gas-phase dissociative electron attachment e⁻ + GaH3(NCMe) → GaH3⁻ + MeCN, NCMe: acetonitrile / r2SCAN-D4//ωB97X-D3(BJ) (remark: not checked against measurements) / E_th (thermochemical, 0 K) 0.19 eV
ZB Al0.75Sc0.25N:Ca (Ca on 18.8% of cation sites, compensating V_N on 6.25% of N sites), stress-free, one quasi-random Al27Sc12Ca9N45 cell / r2SCAN+rVV10 (remark: not checked against measurements) / lattice constant a 4.630 angstrom
one Ir atom on free-standing monolayer 1H-MoS2 with one Mo vacancy, where it lands / r2SCAN+rVV10 / Bader charge of Ir 0.47 e / Ir magnetic moment (Hirshfeld) 0.68 Bohr magnetons / net spin moment 3 Bohr magnetons / minimum Ir–S separation 2.38 angstrom
cubic Y2O3 (Ia-3), Si on Y's site next to interstitial O, charge -1, on the Y site with 6 O at 2.25 to 2.33 Å / r2SCAN / q_Bader(O) for one atom 3.4 Å from the defect center -1.42 e / O Bader charge averaged over 2 atoms located 3.5 Å from the center of the defect -1.44 e / q_Bader(O) for one atom 3.6 Å from the defect center -1.44 e / q_Bader(O) for one atom 3.7 Å from the defect center -1.44 e / q_Bader(Y) for one atom 3.7 Å from the defect center 2.20 e / q_Bader(O) for one atom 3.8 Å from the defect center -1.43 e
polar orthorhombic HfO2 (space group 29) with a cation-site Si fraction of 6.25%, (111) film at -2% biaxial strain, one quasi-random Hf30Si2O64 cell, uniform polarization reversal with the polar and spacer layers swapping roles / r2SCAN (remark: not checked against measurements) / energy of the switched state relative to the initial state, with the dopant sites unchanged 0.0 meV per formula unit / spontaneous polarization P_s (half the switched charge along c) 40.7 μC/cm2
bare TiN(100), reaction Mo(cht)(CO)3 → Mo(cht)(CO)2* + CO* (Mo(cht)(CO)3 = tricarbonyl(cycloheptatriene)molybdenum), 1.16 nm² cell / optB88-vdW//r2SCAN+rVV10 (remark: r2SCAN+rVV10 missed its lab check on barriers; the adsorbed molecule has a nearly broken bond) / activation energy from the adsorbed state 1.25 eV
wurtzite AlN with Ca on 25% of the cation sites and Si on 25% of the cation sites, stress-free, one quasi-random Al24Ca12Si12N48 cell, single domain / HSE06 (remark: the same calculation in r2SCAN+rVV10 missed its lab check) / piezo coefficient d31 -2.9 pm/V / piezo coefficient d15 -2.4 pm/V
the gas-phase dissociative electron attachment e⁻ + SiMe2Cl2 → SiMe2Cl⁻ + Cl / CCSD(T)//ωB97X-D3(BJ) (remark: not checked against measurements) / E_th (thermochemical, 0 K) 3.37 eV
dissociative electron attachment to gas-phase In(NH2)2 forming NH2⁻ and In(NH2) / ωB97M-V//ωB97X-D3(BJ) (remark: not checked against measurements) / E_th (thermochemical, 0 K) 0.54 eV
gaseous MoOF4⁺, doublet, cation of: tetrafluorooxomolybdenum / ωB97X-D3(BJ) / R_Mo–O 1.613 angstrom / shortest center-to-ligand Mo-F distance 1.773 angstrom / max. central atom-ligand distance d(Mo-F) 2.715 angstrom / smallest angle subtended at molybdenum by two bonded fluorine atoms 72 deg / maximum bond angle θ(F-Mo-F) 114 deg / minimum bond angle θ(F–Mo–O) 105 deg
fluorinated monoclinic HfO2(-111) surface (18.3 F/nm²), F atom (bonded to Hf of the surface) of reacted F2 (split into 2 × F (on Hf)), coverage 0.76 per nm² / r2SCAN ΔSCF on r2SCAN+rVV10 geometries (remark: its lab check passed, but had no case like this; the surface is metastable, as it has a lower form; other products may be lower) / F 1s XPS binding energy referred to the vacuum level of the surface before adsorption and calibrated to a single measured peak 692.43 eV
OC(O)CC(O)CO adsorbed on the Cu(111) surface / RPBE//rev-vdW-DF2 (remark: the same calculation in rev-vdW-DF2 missed its lab check; some starts fell apart, so it may be short-lived) / formation energy E_f with respect to gaseous H2O, CH4 and H2 10.90 eV
(0001) surface of β-Si3N4 bearing 6.0 NH2 and 6.0 NH per square nanometer, band of the antisymmetric deformation of CH3 bonded to N (mixed with the umbrella of CH3 bonded to N; 8 modes per cell) at the reacting site after the step N-H* + SiMe2(NMe2)2 → N-SiMe(NMe2)2* + CH4, 1.5 nm² cell / r2SCAN+rVV10 (remark: not checked against measurements; the product may have lower forms) / I_IR per cell (E ⊥ surface) 34 km/mol
gas-phase dissociative ionization e⁻ + SnH2(OMe2) → SnH(OMe2)⁺ + H + 2 e⁻ / B2GP-PLYP-D3(BJ)//ωB97X-D3(BJ) (remark: not checked against measurements) / E_th (thermochemical, 0 K) 8.55 eV
interstitial C at the coincidence interface of Al-terminated θ-CuAl2(001) with Ti(0001), one solute atom per 1.08 nm², matched at 3:15 surface cells, rotated by 15°, Ti strained by 0.1% and -3.6% / r2SCAN (remark: this method missed its lab check; an idealized interface, with no sites tried inside the Ti; the partner has distorted; the host has moments that may be an artifact; the interface was relaxed in a higher electronic state; the conductor would break within itself first) / solute-induced change in the work of separation per solute atom in the Rice-Wang model, solute on the Ti side after fracture (negative = embrittling) -0.02 eV / change in ideal work of separation per area, solute remaining on the Ti surface 0.00 J/m^2
an isolated pair of neutral Ne and Tc atoms, lowest electronic state found, head-on collision, by centre-of-mass energy / scalar-relativistic ωB97M-V (remark: not checked against measurements) / distance of closest approach at 1 eV 2.086 angstrom / distance of closest approach at 3 eV 1.779 angstrom / distance of closest approach at 10 eV 1.461 angstrom / distance of closest approach at 30 eV 1.201 angstrom / distance of closest approach at 100 eV 0.909 angstrom / distance of closest approach at 300 eV 0.680 angstrom
CF4 adsorbed on hydroxylated hexagonal La2O3(0001), with 10.0 OH per nm², coverage 0.83 per nm², intact / RPBE-D3//r2SCAN+rVV10 (remark: not checked against measurements; one of several forms of this termination; the surface is metastable, as it has a lower form) / adsorption energy (negative if bound) -0.11 eV
an adlayer of cod on Ru(0001), 1.02 nm² cell, cod: 1,5-cyclooctadiene / rev-vdW-DF2 (remark: not checked against measurements) / adsorption energy per adsorbate averaged over the adlayer, 1.0 per square nanometre, negative if bound -2.36 eV / adsorption energy per adsorbate averaged over the adlayer, 2.0 per square nanometre, negative if bound -1.89 eV / adsorption energy per adsorbate averaged over the adlayer, 2.9 per square nanometre, negative if bound -1.69 eV / adsorption energy per adsorbate averaged over the adlayer, 3.9 per square nanometre, negative if bound -1.11 eV
beta-Ga2O3 (C2/m), interstitial C, charge +4, Cs symmetry / r2SCAN (remark: further local modes may be missing) / mean separation of the defect's carbon atom from 3 neighbouring oxygen atoms 1.292 angstrom / total spin magnetic moment 0 Bohr magnetons
aqueous Al(OH)2(H2O)-SbH2 + OH⁻ reaction (Al–Sb cleavage, AlSb cluster model), 3 further explicit waters, etchant at 1 mol/L, hydrolysis / ωB97M-V/SMD//B3LYP-D4 (remark: this method missed its lab check; the metal has fewer neighbors than in many solids, so may react far more easily than its film; the metal may hold too few waters; ωB97M-V's barriers on metals are below measured ones) / electronic part (gas phase) of the Gibbs activation barrier at 25 °C 20.0 kJ/mol / continuum solvation contribution to the Gibbs energy of activation at 25 °C 4.0 kJ/mol / ΔZPE term of the free-energy barrier ΔG‡ at 25 °C -13.6 kJ/mol / thermal enthalpy component of the free energy barrier at 25 °C -0.5 kJ/mol / −TΔS‡ at 25 °C 0.9 kJ/mol
neutral Kr atom interacting with a neutral Ba atom in vacuum, lowest electronic state found, head-on collision, by centre-of-mass energy / scalar-relativistic LDA (remark: not checked against measurements) / distance of closest approach at 1 eV 2.577 angstrom / distance of closest approach at 3 eV 2.292 angstrom / distance of closest approach at 10 eV 1.953 angstrom / distance of closest approach at 30 eV 1.628 angstrom / distance of closest approach at 100 eV 1.267 angstrom / distance of closest approach at 300 eV 0.959 angstrom
CoF2Cl⁺ → CoF2⁺ + Cl (gas phase) / ωB97M-V//ωB97X-D3(BJ) (remark: not checked against measurements; a ground state's spin is unsure) / D(0 K) 1.22 eV
Mo3Al (Pm-3n), interstitial Al, Al-Mo dumbbell on Mo's site, oriented about ⟨011⟩ / r2SCAN + dilute-defect thermodynamics with r2SCAN vibrations (remark: not checked against measurements) / lg c_d at thermal equilibrium, 400 °C, stoichiometric material, c_d per lattice site -48.3 / log10 of the equilibrium defect site fraction (per lattice site) at 400 °C, 0.2 at.% Al excess -43.3 / log10 of the equilibrium defect site fraction (per lattice site) at 400 °C, 0.2 at.% Mo excess -53.3
anatase TiO2 (I41/amd), Cr on Ti's site / r2SCAN / nearest-neighbor Cr-O distance (charge state +2) 1.79 angstrom / Δr(Cr) from the lattice site, q = +2 0.01 angstrom / nearest-neighbor Cr-O distance (charge state -1) 1.95 angstrom / Δr(Cr) from the lattice site, q = -1 0.00 angstrom
amorphous Al2O3 with 7.2 OH per nm², reaction [C2H5S]* + MoCl5 → Cl* + [C2H5S]MoCl4 at a full inhibitor layer of ethanethiol (bound by EtSH + OH* → C2H5S* + H2O; 4.5 per nm²), less one molecule per cell,, 1.11 nm² cell / rev-vdW-DF2//r2SCAN+rVV10 (remark: not checked against measurements; from a constrained structure, not a true saddle; one patch of a glass that a learned potential made; the slab has a lower form) / transition-state level, with the zero of energy at the separated reactants -0.49 eV / activation energy from the adsorbed state 0.80 eV
compacted amorphous SiO2, reaction Si-O + H2O → Si-OH + H-O of one molecule with one Si-O bond, at one 1.62 Å bond picked for a low transition state, with the attacked Si bonded to 4 O, and the leaving O to 2 Si at an angle of 138° to the bond / r2SCAN+rVV10 (remark: not checked against measurements; the glass is a bond-switching model) / energy of the unreacted molecule adjacent to the bond vs. the isolated molecule and guest-free glass -0.50 eV
antipolar orthorhombic (Pbca) HfO2 with Si on 12.5% of the cation sites, with the dopants clustered on neighbouring sites, stress-free, Hf28Si4O64 cell / LDA (remark: not checked against measurements; the monoclinic phase is strongly distorted) / energy relative to the m-phase 85.0 meV per formula unit
clean (110)-oriented NiAl surface, C atom (bonded to 3 H and C; one of 2 alike) of intact adsorbed HNEt2, coverage 1.08 per nm² / r2SCAN on r2SCAN+rVV10 geometries / Bader effective charge of carbon in the ground state -0.02 e / range (max − min) of C 1s shifts over like atoms in the initial-state approximation 0.25 eV
Si–N bond cleavage by aqueous HF2⁻ in the silicon nitride cluster model SiF3-NHSi(OH)3, 3 further explicit waters, etchant at 1 mol/L, associative path / LC-ωPBE-D3(BJ)/SMD//B3LYP-D4 (remark: this method missed its lab check; ωB97M-V's Si-N barriers are far below those from measured etch rates) / Gibbs energy of activation at 25 °C taken as the largest increase from the reactants or any preceding minimum 28.1 kJ/mol / log10 of the pseudo-first-order Eyring rate constant per bond in s⁻¹ at 25 °C and 1 mol/L etchant 7.9
initially clean α-MoO3(010) after 1:2 replacement of oxygen by fluorine (5.4 O nm⁻² replaced), 1.29 nm² cell / HSE06//r2SCAN+rVV10 (remark: a rebuilt layer, which a real surface needn't reach; the slab may be too thin) / highest occupied energy level in the top half of the slab with respect to vacuum -10.19 eV / conduction band edge of the slab's upper half on the absolute (vacuum) scale -7.04 eV
gaseous Ir(HCOO)F5 / PBE0-D3(BJ)//ωB97X-D3(BJ) (remark: the doublet is spin-contaminated, so the true gap may be twice this; strong spin-orbit coupling is left out) / energy of the doublet relative to the quartet 12.0 kJ/mol
tetragonal (P42/nmc) ZrO2 with La on 12.5% of the cation sites and compensating vacancies on 3.12% of the O sites, with the dopants filling adjacent cation planes in turn, normal to the polar phase's a axis, stress-free, Zr28La4O62 cell / r2SCAN+rVV10 (remark: the tetragonal cell is distorted, and is tetragonal only on average; the cell is held, and may deform if free) / mean Born effective charge on La atoms 4.28 e / mean Born effective charge on Zr atoms 5.40 e / mean Born effective charge on O atoms -2.71 e